{"formula": "trigonal ScSiS3", "sg": "P-31m", "xc": "r²SCAN+rVV10", "shear modulus μ [GPa]": 21, "elastic modulus (E) [GPa]": 52}
{"formula": "cubic KLaMn2O6", "sg": "Fm-3m", "xc": "r²SCAN+U", "shear modulus μ [GPa]": 127, "elastic modulus (E) [GPa]": 313}
{"formula": "monoclinic KTlIn2TeSe3", "sg": "C2", "xc": "r²SCAN+rVV10", "shear modulus μ [GPa]": 16, "elastic modulus (E) [GPa]": 40}
{"formula": "orthorhombic PN2H", "sg": "P2_12_12_1", "xc": "r²SCAN+rVV10", "shear modulus μ [GPa]": 63, "elastic modulus (E) [GPa]": 145}
{"formula": "rhombohedral BeGaNS", "sg": "R3m", "xc": "r2SCAN meta-GGA", "shear modulus μ [GPa]": 89, "elastic modulus (E) [GPa]": 221}
{"formula": "HgIn2Te4", "sg": "P-42c", "xc": "r²SCAN+rVV10", "shear modulus μ [GPa]": 15, "elastic modulus (E) [GPa]": 39}
{"formula": "rhombohedral KBaTiTaO6", "sg": "R3m", "xc": "r2SCAN meta-GGA", "shear modulus μ [GPa]": 51, "elastic modulus (E) [GPa]": 135}
{"formula": "orthorhombic SiTe", "sg": "Cmc2_1", "xc": "r²SCAN+rVV10", "shear modulus μ [GPa]": 19, "elastic modulus (E) [GPa]": 46}
{"formula": "orthorhombic GaO", "sg": "Pbca", "xc": "r2SCAN meta-GGA", "shear modulus μ [GPa]": 49, "elastic modulus (E) [GPa]": 124}
{"formula": "tetragonal Fe5CoB2", "sg": "I-4m2", "xc": "r2SCAN meta-GGA", "shear modulus μ [GPa]": 131, "elastic modulus (E) [GPa]": 326}
{"formula": "tetragonal CuAu3Ga2Al2Te8", "sg": "P-4", "xc": "r²SCAN+rVV10", "shear modulus μ [GPa]": 22, "elastic modulus (E) [GPa]": 58}
{"formula": "CrO2", "sg": "Cmcm", "xc": "r²SCAN+U", "shear modulus μ [GPa]": 63, "elastic modulus (E) [GPa]": 159}
{"formula": "tetragonal Hf2Pt2InSb", "sg": "P-4m2", "xc": "GGA-PBEsol", "shear modulus μ [GPa]": 67, "elastic modulus (E) [GPa]": 174}
{"formula": "monoclinic Be4Si2PN7", "sg": "C2", "xc": "r2SCAN meta-GGA", "shear modulus μ [GPa]": 191, "elastic modulus (E) [GPa]": 452}
{"formula": "tetragonal MgTiN2", "sg": "I-42d", "xc": "r²SCAN+rVV10", "shear modulus μ [GPa]": 64, "elastic modulus (E) [GPa]": 169}
{"formula": "rhombohedral HfTe", "sg": "R-3m", "xc": "r²SCAN+rVV10", "shear modulus μ [GPa]": 27, "elastic modulus (E) [GPa]": 66}